{"compound": "P4Ta2O11", "space_group": "P-1", "method": "DFT-r2SCAN", "heat of formation [eV per atom]": -2.2}
{"compound": "TaCo4Ge6", "space_group": "I-42m", "method": "BLYP", "remark": "doubtful: it includes the strain energy of another functional's geometry", "heat of formation [eV per atom]": 0.1}
{"compound": "Sb3Cl14Br", "space_group": "I4/m", "method": "r2SCAN+rVV10", "remark": "doubtful: it includes the strain energy of another functional's geometry", "heat of formation [eV per atom]": -0.8}
{"compound": "Ti4Mg3", "space_group": "I4/mmm", "method": "DFT-r2SCAN", "heat of formation [eV per atom]": 0.0}
{"compound": "MoSnPtS6", "space_group": "P3m1", "method": "SCAN", "remark": "doubtful: it includes the strain energy of another functional's geometry", "heat of formation [eV per atom]": -0.5}
{"compound": "Ni4BGe", "space_group": "P4/mmm", "method": "PET-OMat-S (machine-learned potential)", "heat of formation [eV per atom]": -0.2}
{"compound": "Ti2InN", "space_group": "R3m", "method": "DFT-PBEsol", "heat of formation [eV per atom]": -1.2}
{"compound": "HgMg5Se4Te2", "space_group": "P3m1", "method": "DFT-HSE06", "heat of formation [eV per atom]": -1.1}
{"compound": "Cs2MgSnTe4", "space_group": "I-42m", "method": "r2SCAN-L", "heat of formation [eV per atom]": -0.9}
{"compound": "SbIn3S6", "space_group": "P21/m", "method": "DFT-PBEsol", "heat of formation [eV per atom]": -0.5}
{"compound": "Ba2FeBiO6", "space_group": "Fm-3m", "method": "DFT-PBEsol", "remark": "not the ground state", "heat of formation [eV per atom]": -1.9}
{"compound": "Hf3AlC", "space_group": "Cmcm", "method": "PET-OMat-S (machine-learned potential)", "heat of formation [eV per atom]": -0.6}
{"compound": "Ta2Co2AlP", "space_group": "I-42d", "method": "SevenNet-0 (machine-learned potential)", "heat of formation [eV per atom]": -0.5}
{"compound": "calcium metaborate (CaB2O4)", "space_group": "Cccm", "method": "SCAN", "remark": "doubtful: it includes the strain energy of another functional's geometry", "heat of formation [eV per atom]": -2.9, "expt.": "CaB2O4 (orthorhombic): formation enthalpy = -2077 kJ/mol (298 K)"}
{"compound": "CoPtBr6", "space_group": "C2/m", "system": "moments aligned ferromagnetically", "method": "r2SCAN+rVV10", "heat of formation [eV per atom]": -0.7}
{"compound": "SnHg2Zn2S5", "space_group": "C2221", "method": "DFT (LDA)", "remark": "doubtful: it includes the strain energy of another functional's geometry", "heat of formation [eV per atom]": -0.5}
{"compound": "CoGeNi2Si4", "space_group": "Pmm2", "method": "RPA@r2SCAN", "remark": "doubtful: it includes the strain energy of another functional's geometry", "heat of formation [eV per atom]": 0.0}
{"compound": "HfTi2Si3", "space_group": "P-1", "method": "DFT-HSE06", "remark": "doubtful: it includes the strain energy of another functional's geometry", "heat of formation [eV per atom]": -0.8}
{"compound": "Ru3Ag2Co7", "space_group": "P3m1", "method": "DFT-PBEsol", "heat of formation [eV per atom]": 0.2}
{"compound": "CdHg5S2Se4", "space_group": "P1", "method": "DFT-r2SCAN", "remark": "doubtful", "heat of formation [eV per atom]": -0.3}
{"compound": "BaGa2B2O7", "space_group": "R32", "method": "WC", "heat of formation [eV per atom]": -2.3}
{"compound": "W4Mn3", "space_group": "R-3m", "method": "DFT-PBEsol", "heat of formation [eV per atom]": 0.1}
{"compound": "V3Si4Ge2", "space_group": "C2", "method": "DFT-PBEsol", "heat of formation [eV per atom]": -0.5}
{"compound": "CdBe3S3Se", "space_group": "Pmm2", "method": "DFT-HSE06", "heat of formation [eV per atom]": -0.9}